{"formula": "KYSe2", "sg": "P-3m1", "xc": "PBEsol", "remark": "without LO-TO splitting", "highest zone-center phonon frequency [cm-1]": 219}
{"formula": "FeRbF6", "sg": "R-3m, #166", "xc": "r2SCAN", "remark": "without LO-TO splitting", "highest zone-center phonon frequency [cm-1]": 682}
{"formula": "NbTaSb2", "sg": "Pmm2, #25", "xc": "HSE06", "remark": "without LO-TO splitting", "highest zone-center phonon frequency [cm-1]": 243}
{"formula": "AsSBr", "sg": "P-1, #2", "case": "under 6 GPa pressure", "xc": "rVV10", "remark": "without LO-TO splitting", "highest zone-center phonon frequency [cm-1]": 326}
{"formula": "RuZr2Si2", "sg": "Immm, #71", "case": "+1% [001] uniaxial strain, lateral dimensions fixed", "xc": "PBEsol", "remark": "without LO-TO splitting", "highest zone-center phonon frequency [cm-1]": 443}
{"formula": "SrLa2TiO6", "sg": "R-3", "xc": "SevenNet-0 (machine-learned potential)", "remark": "without LO-TO splitting", "highest zone-center phonon frequency [cm-1]": 627}
{"formula": "NbZrSb", "sg": "I4/mmm, #139", "case": "ε_biax = -2% in the (100) plane", "xc": "r2SCAN", "remark": "without LO-TO splitting", "highest zone-center phonon frequency [cm-1]": 247}
{"formula": "Na3LiSe2", "sg": "P-4m2", "xc": "PBEsol", "remark": "without LO-TO splitting", "highest zone-center phonon frequency [cm-1]": 291}
{"formula": "InSbS4", "sg": "P2/m, #10", "xc": "optPBE-vdW", "remark": "without LO-TO splitting", "highest zone-center phonon frequency [cm-1]": 321}
{"formula": "AgHfMg4", "sg": "P4/mmm, #123", "xc": "PBEsol", "remark": "without LO-TO splitting", "highest zone-center phonon frequency [cm-1]": 245}
{"formula": "NbWIrCu", "sg": "Pmm2", "xc": "PET-OMat-S (machine-learned potential)", "remark": "without LO-TO splitting", "highest zone-center phonon frequency [cm-1]": 235}
{"formula": "MnCoNiIn", "sg": "F-43m", "xc": "PBEsol", "remark": "without LO-TO splitting", "highest zone-center phonon frequency [cm-1]": 244}
{"formula": "V3ZrC4", "sg": "Pm-3m, #221", "xc": "PBEsol", "remark": "without LO-TO splitting", "highest zone-center phonon frequency [cm-1]": 804}
{"formula": "Mn3Nb2Sc", "sg": "P4/mmm, #123", "xc": "HSE12s", "remark": "doubtful: the run may have ended in a false, metastable or unconverged electronic or spin state; without LO-TO splitting", "highest zone-center phonon frequency [cm-1]": 294}
{"formula": "Ag3AsO4", "sg": "P-43n, #218", "case": "ε_biax = +1% in the (001) plane", "xc": "r2SCAN", "remark": "without LO-TO splitting", "highest zone-center phonon frequency [cm-1]": 771}
{"formula": "TaTlBa2O6", "sg": "Fm-3m, #225", "xc": "PBEsol", "remark": "without LO-TO splitting", "highest zone-center phonon frequency [cm-1]": 802}
{"formula": "TeAsBr", "sg": "P3m1, #156", "xc": "LDA", "remark": "without LO-TO splitting", "highest zone-center phonon frequency [cm-1]": 234}
{"formula": "In2MgP2", "sg": "P63/mmc, #194", "xc": "PET-OMat-S (machine-learned potential)", "remark": "without LO-TO splitting", "highest zone-center phonon frequency [cm-1]": 270}
{"formula": "Ga2GeSe", "sg": "I-42d, #122", "case": "under 4 GPa pressure", "xc": "HSE06", "remark": "without LO-TO splitting", "highest zone-center phonon frequency [cm-1]": 316}
{"formula": "CoYC2", "sg": "Amm2, #38", "xc": "PET-OMAD-S (machine-learned potential)", "remark": "without LO-TO splitting", "highest zone-center phonon frequency [cm-1]": 1302}
{"formula": "La3Zn2Ge", "sg": "Cmmm", "xc": "PET-OMat-S (machine-learned potential)", "remark": "without LO-TO splitting", "highest zone-center phonon frequency [cm-1]": 151}
{"formula": "NiNb2Si2", "sg": "Immm, #71", "xc": "r2SCAN", "remark": "without LO-TO splitting", "highest zone-center phonon frequency [cm-1]": 485}
{"formula": "TiNH", "sg": "F-43m, #216", "case": "same cell size and shape as ZrNH", "xc": "rev-vdW-DF2", "remark": "without LO-TO splitting", "highest zone-center phonon frequency [cm-1]": 861}
{"formula": "GaInSb2", "sg": "Pmn21, #31", "xc": "r2SCAN", "remark": "without LO-TO splitting", "highest zone-center phonon frequency [cm-1]": 209}